DFT results

| Crystal | Symmetry | System | Functional | Result |
|---|---|---|---|---|
| Al5C3N | P6_3mc | under uniaxial strain of -0.5% in the [11-20] direction | LDA | energy relative to the unstrained structure 0.276 meV atom⁻¹; σ (uniaxial, tension positive) -1.519 GPa |
| Mg3Zn2S3Se2 | R3m | under uniaxial strain of -0.75% in the [1-100] direction | SevenNet-0 (machine-learned potential) | energy relative to the unstrained structure 0.253 meV atom⁻¹; σ (uniaxial, tension positive) -0.460 GPa |
| Cd2Hg2SeS2Te | Pm | -2% uniaxial strain along [010] | Hartree-Fock | energy relative to the unstrained structure 2.388 meV atom⁻¹; σ (uniaxial, tension positive) -1.217 GPa |
| RbMg4P2As | P4/mmm | +1.2% uniaxial strain along [100] | PBEsol+D3(BJ) | energy relative to the unstrained structure 1.019 meV atom⁻¹; σ (uniaxial, tension positive) 1.071 GPa |
| BaWSe4 | I4_1/amd | +1% equibiaxial strain in (001) | PET-OMat-S+D3(BJ) (machine-learned potential) | energy relative to the unstrained structure 1.052 meV atom⁻¹; mean biaxial stress (tension positive) 0.466 GPa |
| Ga2SiSe | I-42d | +1% biaxial strain in the (100) plane | SevenNet-l3i5 (machine-learned potential) | energy relative to the unstrained structure 1.035 meV atom⁻¹; mean biaxial stress (tension positive) 0.665 GPa |
| polar orthorhombic HfO2 | Pca2_1 | -2% equibiaxial strain in (100) | r2SCAN | energy relative to the unstrained structure 12.57 meV atom⁻¹; mean biaxial stress (tension positive) -9.001 GPa |
| Ta2Co | I4/mcm | -2% equibiaxial strain in (110) | HSE06 | energy relative to the unstrained structure 10.32 meV atom⁻¹; mean biaxial stress (tension positive) -5.837 GPa |
| Rb2Ca2SbBi | P4mm | +3% uniaxial strain along [100] | SevenNet-0 (machine-learned potential) | energy relative to the unstrained structure 2.072 meV atom⁻¹; σ (uniaxial, tension positive) 0.525 GPa |
| AgZn2GaSe4 | I-42m | under uniaxial strain of -1.2% in the [110] direction | r²SCAN+D4 | energy relative to the unstrained structure 0.719 meV atom⁻¹; σ (uniaxial, tension positive) -0.816 GPa |
| InGaTe2 | I4/mcm | -1% uniaxial strain along [100] | BEEF-vdW | energy relative to the unstrained structure 0.271 meV atom⁻¹; σ (uniaxial, tension positive) -0.237 GPa |
| β-GaSe | P6_3/mmc | under uniaxial strain of -1.5% in the [1-100] direction | LDA | energy relative to the unstrained structure 1.688 meV atom⁻¹; σ (uniaxial, tension positive) -1.409 GPa |